Calculated properties

rev-vdW-DF2//r2SCAN+rVV10 predicts that the reaction O-H* + SiH3(NiPr2) → O-SiH3* + HNiPr2 (first ligand exchange) on hydroxylated (-111) surface of monoclinic HfO2, bearing 2.3 terminal and 2.3 bridging OH groups per square nanometre (1.31 nm² supercell) (remark: not checked against measurements) has a pre-reaction adsorption energy, negative when bound of -0.81 eV, an E(separated products) − E(separated reactants) of -0.87 eV and a reaction energy at the most stable site found, from separated reactants to separated products of -0.77 eV.

RPBE//r2SCAN+rVV10 predicts that the etch step (*N)2(*NH)Si(SH) + HCl(g) → (*N)2(*NH)SiCl + H2S(g) (HCl replacing SH) on β-Si3N4(0001) with 6.0 NH2 and 6.0 NH per nm² (1.50 nm² cell) (remark: not checked against measurements; a proton is already shared or passed in the adsorbed state) has an initial-state adsorption energy Ead (negative for binding) of -0.40 eV.

RPBE//r2SCAN+rVV10 gives the etch step (*Ge)(*GeH)2GeBr + Br2(g) → (*GeH)2GeBr2 + *GeBr (Br2 breaking the Ge-Ge back bond) on Ge(110) with one H on each top Ge atom (1.36 nm² supercell) (remark: not checked against measurements) a binding energy of the reactant on the surface before reaction (negative if bound) of -0.03 eV and a reaction energy referenced to the separated reactants of -0.68 eV.

rev-vdW-DF2//r2SCAN+rVV10 predicts that the reaction Si-O-H* + AlMe3 → Si-O-AlMe2* + CH4 (next cycle's ligand exchange; following O-H* + SiCl4 → O-SiCl3* + HCl and then O-SiCl3* + H2O → O-SiCl2(OH)* + HCl and then O-SiCl2(OH)* + H2O → O-SiCl(OH)2* + HCl and then O-SiCl(OH)2* + H2O → O-Si(OH)3* + HCl; the grafted Si is bonded to one O of the surface) on α-cristobalite SiO2(101) with 4.9 single silanols per nm² (1.63 nm² cell) (remark: not checked against measurements) has a reactant Ead (negative for exothermic adsorption) of -1.07 eV, a net energy change from isolated reactants to isolated products of -2.01 eV, a reaction energy from separated reactants to separated products at the most favorable site found of -2.50 eV, a ΔE_rxn from separated reactants to products still adsorbed on the surface of -2.14 eV and an energy required to desorb the gaseous product of 0.13 eV.

RPBE//r2SCAN+rVV10 gives the reaction OH* + H2O2 → OOH* + H2O (surface group's replacement) on hydroxylated α-Al2O3 (0001) with a bridging OH density of 15.3 nm⁻² (cell area 1.37 nm²) (remark: not checked against measurements) a reactant Ead (negative for exothermic adsorption) of -0.33 eV and a reaction energy from separated reactants to separated products at the most favorable site found of -0.10 eV.

RPBE//r2SCAN+rVV10 gives the etch step CH3F(g) → CH3 (on 1 As) + F (on 1 In) (CH3F breaking its C-F bond) on clean InAs(110) surface (cell area 1.57 nm²) (remark: not checked against measurements) an initial-state adsorption energy Ead (negative for binding) of 0.00 eV and a ΔE_rxn from isolated reactants to product of -0.71 eV.

r2SCAN+rVV10 predicts that the reaction O-H* + AlEt3 → O-AlEt2* + C2H6 (first ligand exchange) on non-crystalline InGaZnO4 bearing 6.9 surface OH groups per nm² (cell area 1.16 nm²) (remark: not checked against measurements; one patch of a glass that a learned potential made) has a reactant Ead (negative for exothermic adsorption) of -2.12 eV, a net energy change from isolated reactants to isolated products of -3.28 eV, a ΔE_rxn from separated reactants to products still adsorbed on the surface of -3.69 eV and an energy required to desorb the gaseous product of 0.42 eV.

rev-vdW-DF2//r2SCAN+rVV10 gives the reaction O-H* + AlMe3 → O-AlMe2* + CH4 (first ligand exchange) on Si(111), with one OH on each top Si atom (cell area 1.15 nm²) (remark: not checked against measurements) a reactant Ead (negative for exothermic adsorption) of -1.09 eV, a net energy change from isolated reactants to isolated products of -2.29 eV, a reaction energy from separated reactants to separated products at the most favorable site found of -2.35 eV and a ΔE_rxn from separated reactants to products still adsorbed on the surface of -2.08 eV.

RPBE//r2SCAN+rVV10 predicts that the reaction PH2C(CH3)3(g) → PHC(CH3)3* + H* (dissociative adsorption; PHC(CH3)3 goes to the Ga atom and H to the As atom) at the two atoms of one dimer (bare Ga and bare As) on bare GaAs(001)-c(4×4)α (central dimer of the block, 1.28 nm² surface cell) (remark: not checked against measurements) has a pre-reaction adsorption energy, negative when bound of -0.32 eV and an energy of reaction, from isolated reactants to product of 0.28 eV.

RPBE//r2SCAN+rVV10 predicts that the reaction GaCl3(g) → GaCl2* + Cl* (dissociative adsorption; GaCl2 goes to the In atom and Cl to the N atom) at two top atoms that face each other across a trough (bare In and bare N) on clean InN (10-10) (1.61 nm² supercell) (remark: not checked against measurements; a carrier lies partly on the slab's underside) has a pre-reaction adsorption energy, negative when bound of -2.13 eV and an energy of reaction, from isolated reactants to product of -0.21 eV.

r2SCAN+rVV10 predicts that the ligand transfer F* + SiHCl(CH3)2 → H* + SiFCl(CH3)2, which hands H to a top Zn atom (originally bonded to 5 F) on ZnF2(110) facet (1.65 nm² supercell) (remark: not checked against measurements) has a binding energy of the reactant on the surface before reaction (negative if bound) of -1.16 eV, an energy of reaction between the separated reactants and the separated products of -0.01 eV, a reaction energy to the adsorbed products, referenced to the separated reactants, excluding desorption of -1.20 eV and an energy change on desorption of the gaseous product of 1.19 eV.

r2SCAN+rVV10 gives the etch step CF4(g) → CF (on 3 Ta) + 3 F (each on 3 Ta) (CF4 breaking its C-F bond) on bare Ta(110) (1.23 nm² cell) (remark: not checked against measurements) a binding energy of the reactant on the surface before reaction (negative if bound) of -0.17 eV and a reaction energy referenced to the separated reactants of -7.67 eV.